DFT results

Calculations on In6Te7 (P21/m, No. 11) with r2SCAN+rVV10 yield a theoretical E_g of 0.00 eV.
With HSE06, we obtain for LiNdSn (P63mc, No. 186) (remark: 4f levels left out) a theoretical E_g of 0.00 eV.
Calculations on GaRhV (P-62m, No. 189) with r2SCAN yield a theoretical E_g of 0.00 eV.
With HSE06, we obtain for DyNa4Pu3S8 (R-3m, No. 166) (remark: 4f levels left out) a theoretical E_g of 2.32 eV.
Calculations on MgNi6Zn6 (Immm, No. 71) with r2SCAN yield a theoretical E_g of 0.00 eV.
With HSE06, we obtain for C12H12Cl4N2O4 (C2/c, No. 15) a theoretical E_g of 5.00 eV.
Calculations on SeTe2 (P63/mmc, No. 194) with HSE06 yield a theoretical E_g of 0.00 eV.
With r2SCAN+rVV10, we obtain for Ag2RbSc3Te6 (C2/m, No. 12) a theoretical E_g of 0.54 eV.
With r2SCAN, we obtain for Ca3SnN (Pm-3m) a theoretical E_g of 0.00 eV.
Calculations on Na(C2H5O2N)(NO3) (glycine sodium nitrate) (Cc, No. 9) with HSE06 yield a theoretical E_g of 5.38 eV.
With r2SCAN, we obtain for La2Pd4RhSb3 (P-4m2, No. 115) a theoretical E_g of 0.00 eV.
Calculations on Ce3K3S8Tl (R-3m, No. 166) with HSE06 yield a theoretical E_g of 0.77 eV.
Calculations on Ni5PdPt6 (Immm, No. 71) with HSE06 yield a theoretical E_g of 0.00 eV.
With HSE06, we obtain for Pb3Cr2(PO4)4 (P21/c) a theoretical E_g of 4.72 eV.
Calculations on IrNi2Sn4 (R-3m, No. 166) with r2SCAN yield a theoretical E_g of 0.00 eV.
With HSE06, we obtain for H5InO7P2 (P63mc, No. 186) a theoretical E_g of 5.92 eV.
With HSE06, we obtain for Sr2PtAs2 (C2/m) a theoretical E_g of 0.00 eV.
Calculations on Au2NaRb3Sb2 (Pm, No. 6) with HSE06 yield a theoretical E_g of 1.27 eV.
Calculations on AsCoHSc (P4/nmm, No. 129) with HSE06 yield a theoretical E_g of 0.00 eV.
Calculations on CrCoGe (Pnma) with r2SCAN yield a theoretical E_g of 0.14 eV.
With HSE06, we obtain for NiAs-type manganese selenide a theoretical E_g of 2.11 eV. When MnSe (NaCl type, Fm-3m) is measured, the band gap is 2.5 eV.
Calculations on As2NaO7Pu (P1, No. 1) with HSE06 yield a theoretical E_g of 3.50 eV.
Calculations on AuPd2Sb (Fm-3m, No. 225) with HSE06 yield a theoretical E_g of 0.00 eV.
With HSE06, we obtain for Mn2Cm3Sb3O14 (R-3m) a theoretical E_g of 2.24 eV.